At the MS-PBEl level, As2 Co5 Y2 (No. 123) shows a magnetic moment of 0.15 Bohr magnetons per atom. According to optPBE-vdW, Ba1 Ca1 Co1 Mn1 O5 (No. 139) (+2% uniaxial deformation along [001], cell otherwise fixed) has a magnetic moment of 0.66 Bohr magnetons per atom. At the HLE16 level, nickel(II) tungstate (NiWO4) (No. 13) (AFM ↑↑↓↓) shows a magnetic moment of 0.00 Bohr magnetons per atom. At the BEEF-vdW level, MoCo5 (Cmmm) (-3% biaxial strain in the (100) plane) shows a magnetic moment of 0.81 Bohr magnetons per atom. At the PBEsol level, Mo2 Se7 Sr3 (No. 139) shows a magnetic moment of 0.24 Bohr magnetons per atom. According to r2SCAN+SOC, Mn2RhSe4 (C2/m) (spins up-up-down) has a magnetic moment of 0.32 Bohr magnetons per atom. According to r2SCAN, Ca2 Co1 O6 P1 (No. 225) has a magnetic moment of 0.40 Bohr magnetons per atom. According to WC, Cd1 Fe2 Si1 (No. 123) has a magnetic moment of 0.55 Bohr magnetons per atom. At the r2SCAN level, Cr3Pb3STe5 (Cm) shows a magnetic moment of 1.00 Bohr magnetons per atom. At the EV93 level, americium(II) iodide (AmI2) (No. 14) shows a magnetic moment of 2.33 Bohr magnetons per atom. At the r2SCAN level, Ag2 Fe1 S4 Sn1 (No. 42) (+1% biaxial strain parallel to (001)) shows a magnetic moment of 0.00 Bohr magnetons per atom. According to PBEsol, Mn1 Pd4 Sc5 (No. 123) has a magnetic moment of 0.09 Bohr magnetons per atom. At the SCAN+rVV10 level, CaMnO3 (Pm-3m) (remark: not the ground state) shows a magnetic moment of 0.60 Bohr magnetons per atom. At the HSE06 level, C1 Co1 Fe2 Sc1 (No. 123) shows a magnetic moment of 1.25 Bohr magnetons per atom. At the PBEsol level, Ga1 Mn5 (No. 65) (+1% biaxial strain parallel to (001)) shows a magnetic moment of 0.57 Bohr magnetons per atom. At the PBEsol level, Fe1 Ga1 Ru1 (No. 11) shows a magnetic moment of 0.71 Bohr magnetons per atom.